DFT results

According to HSE06, a Ruᵢ center in ordered Ga₀.₇₅Al₀.₂₅P (No. 215) (an ordered alloy) has a d_min(Ru–Al), q = +2 of 2.52 Å, a d_min(Ru–Al), q = +1 of 2.49 Å, a d_min(Ru–Al), q = 0 of 2.46 Å, a d_min(Ru–P), q = -1 of 2.44 Å and a d_min(Ru–P), q = -2 of 2.47 Å.